Simulation summary

At the PBEsol+SOC level, Er2O2Sb in I4/mmm shows a density of states N(E) averaged over approximately E_F ± 0.2 eV of 1.747 states/eV per atom, a maximum site-projected spin moment of 2.595 μB and a maximum absolute local orbital moment of 3.848 μB.
According to r2SCAN, B2 CoFe in Pm-3m (-1.2% biaxial strain parallel to (110)) has a density of states N(E) averaged over approximately E_F ± 0.2 eV of 0.356 states/eV per atom, an average Fermi velocity of 6.466 10⁵ m/s, a spin polarisation near the Fermi level of -27.91 %, a maximum site-projected spin moment of 3.078 μB, an elastic strain energy of 4.415 meV per atom and a half-trace of the in-plane stress tensor (compression negative) of -5.345 GPa. As measured, unstrained CoFe (CuZn type, Pm-3m) has an ordered moment of 3 μB (for Fe, ordered state).
According to r2SCAN+rVV10, Pd2RhSn in P4/mmm has a density of states N(E) averaged over approximately E_F ± 0.2 eV of 0.929 states/eV per atom and an average Fermi velocity of 3.098 10⁵ m/s.
At the TM level, BiSe2Ti in P-6m2 (remark: doubtful) shows a density of states N(E) averaged over approximately E_F ± 0.2 eV of 0.531 states/eV per atom.
According to optB86b-vdW, HfPtRhSi in I-4m2 has a density of states N(E) averaged over approximately E_F ± 0.2 eV of 0.622 states/eV per atom and an average Fermi velocity of 3.466 10⁵ m/s.
According to PBEsol, D022 Ni3Ta has a density of states N(E) averaged over approximately E_F ± 0.2 eV of 0.374 states/eV per atom and an average Fermi velocity of 4.383 10⁵ m/s.
At the HSE06 level, GaIr2Zn in P4/mmm shows a density of states N(E) averaged over approximately E_F ± 0.2 eV of 0.181 states/eV per atom, a G_H of 112.9 GPa, an E_VRH of 292.7 GPa, a C11 of 378.3 GPa, a C12 of 175.2 GPa and a C13 of 171.4 GPa.
At the PBEsol level, Si4GeSn3 in Cm (-2% uniaxial strain along [100]) shows a density of states N(E) averaged over approximately E_F ± 0.2 eV of 0.044 states/eV per atom, an elastic strain energy of 3.380 meV per atom and a σ (uniaxial, tension positive) of -2.129 GPa.
At the AM05 level, AgBaGaMg2 in I4mm (remark: doubtful: it relaxed to a cell whose proportions differ from the given one's by over 8%) shows a density of states N(E) averaged over approximately E_F ± 0.2 eV of 0.848 states/eV per atom.
At the r2SCAN+SOC level, CaLaZn in I4mm shows a density of states N(E) averaged over approximately E_F ± 0.2 eV of 0.866 states/eV per atom and an average Fermi velocity of 2.858 10⁵ m/s.
According to HISS, CHfN3Ti3 in P4mm has a density of states N(E) averaged over approximately E_F ± 0.2 eV of 0.281 states/eV per atom.
At the SCAN level, Ru2WZn in Fm-3m (at a pressure of 10 GPa) shows a density of states N(E) averaged over approximately E_F ± 0.2 eV of 0.106 states/eV per atom.
At the HSE06+D3(BJ) level, HgSbS3 in Cmc21 shows a density of states N(E) averaged over approximately E_F ± 0.2 eV of 0.217 states/eV per atom.
According to LDA, CoTa3W2 in P4/mmm (using the Ta3W2Mo cell parameters) has a density of states N(E) averaged over approximately E_F ± 0.2 eV of 0.894 states/eV per atom.
At the rSCAN level, CaIrTi in P4/nmm shows a density of states N(E) averaged over approximately E_F ± 0.2 eV of 1.171 states/eV per atom.
According to LAK, CrB-type yttrium monosilicide in Cmcm has a density of states N(E) averaged over approximately E_F ± 0.2 eV of 0.452 states/eV per atom and an average Fermi velocity of 4.851 10⁵ m/s.
At the r2SCAN level, MgYAu2Cd2 in P-3m1 (+1% biaxial strain in the (0001) plane) shows a density of states N(E) averaged over approximately E_F ± 0.2 eV of 0.452 states/eV per atom, an elastic strain energy of 2.516 meV per atom and a half-trace of the in-plane stress tensor (compression negative) of 1.922 GPa.
At the r2SCAN level, C2Hf2V in R-3m shows a density of states N(E) averaged over approximately E_F ± 0.2 eV of 0.629 states/eV per atom, an unscreened plasma energy averaged over polarisation directions of 3.947 eV, an in-plane Drude plasma frequency of 4.109 eV, a c-axis Drude plasma frequency of 3.601 eV, a product of resistivity and electron mean free path, averaged over directions of 11.78 10⁻¹⁶ Ω m² and an ab-plane ρ × λ of 10.28 10⁻¹⁶ Ω m².
At the optB88-vdW level, Ca2HgRh2 in Immm (using the Ca2Rh2Zn cell parameters) shows a density of states N(E) averaged over approximately E_F ± 0.2 eV of 0.542 states/eV per atom.
At the PBEsol level, Lu4N3 in I4/mmm (using the Y4N3 cell parameters) shows a density of states N(E) averaged over approximately E_F ± 0.2 eV of 0.309 states/eV per atom.
At the r2SCAN+rVV10 level, MgOSc2 in R3m shows a density of states N(E) averaged over approximately E_F ± 0.2 eV of 0.728 states/eV per atom and an average Fermi velocity of 2.875 10⁵ m/s.
According to OFR2, NbPdWZr in Immm has a density of states N(E) averaged over approximately E_F ± 0.2 eV of 0.798 states/eV per atom.
According to AM05, AlAsGaN in P2221 (remark: doubtful: the average over energy may be far from the value at the Fermi level itself, and can even change the other way) has a density of states N(E) averaged over approximately E_F ± 0.2 eV of 0.172 states/eV per atom.
At the BEEF-vdW level, MoAl7 in P2/m shows a density of states N(E) averaged over approximately E_F ± 0.2 eV of 0.516 states/eV per atom.